DFT results

[r2SCAN meta-GGA] Cl4Cs2F2Mn [I4/mmm]: magnetization M = 0.33 Bohr magnetons per atom
[PBEsol+SOC] B2NiPr [Amm2]: magnetization M = 0.00 Bohr magnetons per atom
[WC] AuCuPdTi [I-4m2]: magnetization M = 0.07 Bohr magnetons per atom
[DFT (PBEsol)] Co3NiRu4 [Im-3m]: magnetization M = 0.59 Bohr magnetons per atom
[HSE06 hybrid DFT] LiVI3 [P63/mmc] (remark: not the ground state): magnetization M = 0.60 Bohr magnetons per atom
[DFT (PBEsol)] MgVO2 [C2/m], -1% uniaxial strain along [100]: magnetization M = 0.00 Bohr magnetons per atom
[LDA (VWN)] Hf2S3Se3V [P3m1]: magnetization M = 0.12 Bohr magnetons per atom
[DFT (PBEsol)] As2Co2Sr [I4/mmm]: magnetization M = 0.18 Bohr magnetons per atom
[r2SCAN meta-GGA] Co8Sn [I4/mmm]: magnetization M = 1.56 Bohr magnetons per atom
[r2SCAN meta-GGA] BaCoP2Pt [I-4m2], fixed BaCoNiP2 cell: magnetization M = 0.22 Bohr magnetons per atom
[LDA (VWN)] Er3InC [Pm-3m], on the lattice of Er3InO: magnetization M = 1.70 Bohr magnetons per atom
[r2SCAN meta-GGA] hexagonal GeMn3, +2.4% (11-20) biaxial strain: magnetization M = 2.71 Bohr magnetons per atom; vs measured: unstrained GeMn3 (D0_22, I4/mmm): saturation moment per atom = 0.23 μB (298 K, composition Mn3.4Ge)